First-principles data

RuRh2Pt [P4mm] by MACE-MPA-0 (machine-learned potential) => lowest optical phonon at the zone centre (negative if imaginary) 108.8 cm⁻¹